Calculated properties

CdSiPAs (No. 24)
functional: r2SCAN meta-GGA
lowest zone-center optical phonon frequency (negative if imaginary): 58.65 cm-1
direction-averaged lattice contribution to the thermal conductivity at room temperature: 8.915 W m⁻¹ K⁻¹
Tr(κL)/3 at room temperature with zero isotopic mass variance: 9.079 W m⁻¹ K⁻¹

ruthenium copper oxide (RuCuO3) (No. 47)
functional: MACE-MPA-0 (machine-learned potential)
lowest zone-center optical phonon frequency (negative if imaginary): 119.7 cm-1

Ga3AlAs2Sb2 (No. 35)
functional: PET-OMAD-S (machine-learned potential)
lowest zone-center optical phonon frequency (negative if imaginary): 60.72 cm-1
direction-averaged lattice contribution to the thermal conductivity at room temperature: 20.41 W m⁻¹ K⁻¹
Tr(κL)/3 at room temperature with zero isotopic mass variance: 20.70 W m⁻¹ K⁻¹

Ba2CaB2O6 (No. 166)
functional: DFT (PBEsol)
lowest zone-center optical phonon frequency (negative if imaginary): 54.53 cm-1
average ε∞: 3.525
direction-averaged lattice contribution to the thermal conductivity at room temperature: 1.450 W m⁻¹ K⁻¹
Tr(κL)/3 at room temperature with zero isotopic mass variance: 1.457 W m⁻¹ K⁻¹
direction-averaged n(0): 1.877
linear birefringence (e-ray index minus o-ray index): -0.145